DFT results

Within PBEsol+DMFT, L10 NiPt [P4/mmm] is found to have a largest paramagnetic-state d-shell local moment at long times of 0.326 μB and a largest instantaneous d-shell magnetic moment of 1.066 μB.
Within PET-MAD-S 1.6 (machine-learned potential), ZrTi<sub>6</sub>Sb<sub>6</sub> [P6/mmm] is found to have a lowest optical-branch frequency at the BZ center (negative for an imaginary mode) of 64.53 1/cm.
The (100) surface plane of ZrAu<sub>3</sub> [Pmmn] (9.6 Å thick layer) was studied in HISS+SOC, where its work function φ equals 4.8 eV.
Within r2SCAN, Zr substituting for U in UFeC<sub>2</sub> [P4/nmm] (site fraction 1/8) is found to have a density of electronic states g(E) within roughly 0.4 eV on either side of the Fermi level of 0.885 states/eV per atom.
A neutral La vacancy in a sheet of LaH<sub>2</sub>Cl (72-atom supercell) was studied in vdW-DF2, where its M<sub>tot</sub> per cell equals 1 μB and its maximum atom-resolved spin moment equals 0.090 μB.
Within MACE-MPA-0 (machine-learned potential), Zn<sub>4</sub>AlIn<sub>3</sub>N<sub>4</sub>O<sub>4</sub> [P1] is found to have a mean atomic volume of 13 A^3/atom.
Within SevenNet-l3i5 (machine-learned potential), a neutral O vacancy (site 3 of 6) in LiH<sub>3</sub>Se<sub>2</sub>O<sub>6</sub> [Pc] (48-atom simulation cell, with respect to the elemental phases) is found to have an E<sub>f</sub> of 2.3 eV.
Within r2SCAN, a neutral Mg-on-Y antisite defect (6-fold site) in MgY<sub>2</sub>O<sub>4</sub> [Imma] (28-atom supercell) is found to have a M<sub>tot</sub> per cell of 1 μB and a maximum atom-resolved spin moment of 0.120 μB.
Ca8Pd3Au3Zn2 [Fmm2] was studied in OFR2 (remark: doubtful: it includes the strain energy of another functional's geometry), where its formation energy equals -0.6 eV atom⁻¹.
Within PET-OMat-S (machine-learned potential), Sb substituting for Hg in CsLiHgTe2 [I-4m2] (1 in 5) is found to have a substitutional energy of 1.2 eV.
Pb substituting for Sb in Sb<sub>2</sub>Te<sub>3</sub> (antimony telluride) [Fdd2] (site fraction 1/12) was studied in optB88-vdW (remark: doubtful: it includes the strain energy of another functional's geometry), where its substitutional energy equals -0.3 eV.
A neutral Zr-on-Li antisite defect (site 1 of 2) in Li<sub>2</sub>MnZrSe<sub>4</sub> [P2/m] (32-atom simulation cell, with respect to the elemental phases) was studied in vdW-DF2 (remark: not the ground state; doubtful: it includes the strain energy of another functional's geometry), where its E<sub>f</sub> equals 0.9 eV.